Pt_3 on hydroxylated m-HfO2(-111) (2.3 terminal and 2.3 bridging OH groups per nm²), most stable structure located, not reacted with the substrate by rev-vdW-DF2 (remark: the same calculation in r2SCAN+rVV10 missed its lab check; rests on an intact structure that is metastable against reacting with the surface) → energy required to detach a single atom from the cluster onto the bare surface as an isolated adatom 1.39 eV
5-atom magnesium cluster supported on bare β-Si3N4(0001), most stable structure located, not reacted with the substrate by PBEsol (remark: the same calculation in r2SCAN+rVV10 missed its lab check; an atom lies within the surface; the intact adatom is only metastable; the surface is metastable, as it has a lower form; the flat form isn't level) → energy required to detach a single atom from the cluster onto the bare surface as an isolated adatom -0.65 eV
a 5-atom Mo cluster on bare hexagonal La2O3(0001), lowest form found, unreacted with the surface by rev-vdW-DF2 (remark: the same calculation in r2SCAN+rVV10 missed its lab check; the program warned about an electronic state) → energy required to detach a single atom from the cluster onto the bare surface as an isolated adatom 3.62 eV
6-atom tungsten nucleus on the surface of monolayer WS2, most stable structure located, not reacted with the substrate by PBEsol (remark: the same calculation in r2SCAN+rVV10 missed its lab check; the intact adatom is only metastable; rests on an intact structure that is metastable against reacting with the surface) → energy required to detach a single atom from the cluster onto the bare surface as an isolated adatom 6.13 eV
Mg_6 on bare Ge(100)-p(2×2) with tilted (buckled) dimers, most stable structure located, not reacted with the substrate by PBEsol (remark: the same calculation in r2SCAN+rVV10 missed its lab check; an atom lies within the surface; may include a change of the surface itself; a larger cell may hold a lower, longer shape; rests on an intact structure that is metastable against reacting with the surface; the flat form isn't level) → energy required to detach a single atom from the cluster onto the bare surface as an isolated adatom -0.09 eV